First-principles data

| formula | symmetry | method | remark | result |
|---|---|---|---|---|
| C10H9NO4 | P-1, No. 2 | r2SCAN+rVV10 shifted to the HSE06 gap | - | reciprocal dispersive power 8.4 |
| chalcopyrite ZnSnSb2 (100)/cubic GaSb (100) interface, fit 2 | - | r2SCAN+rVV10 | not checked against measurements | valence band discontinuity ΔEv (positive if higher in ZnSnSb2) 0.09 eV; conduction band discontinuity ΔEc (positive if higher in ZnSnSb2) -0.15 eV |